{"formula": "monoclinic CaCdBr4", "sg": "#12", "case": "nanosheet, 2-layer", "xc": "r²SCAN+D3(BJ)", "ionization energy [eV]": 7.74}
{"formula": "(11-20) α-germanium telluride surface", "sg": "#160", "case": "4.2 Å thin film", "xc": "HSE06@PBE", "ionization energy [eV]": 4.83}
{"formula": "(0001) alpha-quartz silica surface", "case": "9.1 Å thin film", "xc": "GGA-PBEsol", "ionization energy [eV]": 8.38, "lab value": "SiO2 (amorphous): ionisation energy = 9.4 eV"}
{"formula": "monoclinic MoSSe", "sg": "#8", "case": "nanosheet, 2-layer", "xc": "LDA", "ionization energy [eV]": 5.33}